Crystal	Space group	Case	Theory	Remark	Surface energy [J/m2]
Sc₂MnRh₃	Cmmm	(100) surface plane, 4.4-Å-thick slab	DFT (LDA)	doubtful: it includes the strain energy of another functional's geometry	2.15
Mg₄Bi₂N	I4/mmm	(100) surface plane, 4.3-Å-thick slab	DFT-PBEsol	-	0.65
Sc2Ti2Sn2N	I4/mmm	(001) surface, 7.4 Å film	WC	-	0.83
Ti3TaMo8	Immm	(001) surface, 9.5 Å film	r2SCAN+SOC	doubtful: it includes the strain energy of another functional's geometry	3.77
Sr₂In₃	Fdd2	(100) surface plane, 8.5-Å-thick slab	PET-OMAD-S (machine-learned potential)	-	0.57
Ge₂Si₂C	Cm	(010) surface plane, 7.2-Å-thick slab	DFT-HSE06	doubtful: it includes the strain energy of another functional's geometry	1.34
BaPd₅Ga₂	Immm	(100) surface plane, 9.9-Å-thick slab	SOGGA	doubtful: it includes the strain energy of another functional's geometry	1.22
HfTiBi	Pnma	(100) surface plane, 10.9-Å-thick slab	DFT-HSE06	doubtful: it includes the strain energy of another functional's geometry	1.81